| Formula | Symmetry | Case | Method | Remark | Result |
|---|---|---|---|---|---|
| Sc2GaN3 | P2/m | - | DFT (LDA) | - | energy of formation -1.61 eV/atom |
| PtAg | P-3m1 | - | PBEsol+SOC | - | density of states within about 0.2 eV of the Fermi level 0.640 states/eV per atom; mean Fermi velocity 5.066 10⁵ m/s |
| La4RuCu | Cmmm | - | DFT (PBEsol) | - | density of states within about 0.2 eV of the Fermi level 1.178 states/eV per atom; Drude plasma energy (mean over directions) 2.931 eV; resistivity times mean free path, ρλ (mean over directions) 17.01 10⁻¹⁶ Ω m² |
| Li2TeBr6 | P-31m | - | rVV10 | - | elastic constant C33 25.47 GPa; elastic constant C44 5.17 GPa; highest zone-centre vibration of the computed cell 256.5 cm⁻¹; Poisson's ratio (Hill average) 0.282 |
| HfReSe2Te2 | P-6m2 | - | BEEF-vdW | - | bulk modulus 24 GPa |
| GaAl2N2P | P3m1 | - | DFT (PBEsol) | - | phonon-limited resistivity at 300 K 43.4 μΩ cm |
| In2AlAs2Sb | P3m1 | - | SCAN+rVV10 | - | volume 28.2 Å³/atom |
| InGaAlP3 | P3m1 | - | DFT (PBEsol) | doubtful | mean electronic relative permittivity 10.05; long-wavelength refractive index (mean over directions) 3.170 |
| TlHF2 | R-3m | - | DFT (r2SCAN) | - | static permittivity 21.5 |
| Hg5S4Te | I-4 | - | PET-OMat-S+D3(BJ) (machine-learned potential) | - | shear modulus (Hill average) 13.46 GPa; Young's modulus (Hill average) 37.10 GPa; elastic constant C11 64.76 GPa; elastic constant C12 40.07 GPa; elastic constant C13 45.86 GPa; elastic constant C33 61.88 GPa |
| Pb5SSe2Te2 | R3m | - | DFT (PBEsol) | without LO-TO splitting | top optical phonon 193 cm-1 |
| La3LuO6 | P3m1 | +2.4% strain applied along the [0001] axis | DFT (r2SCAN) | - | volume 15.7 Å³/atom |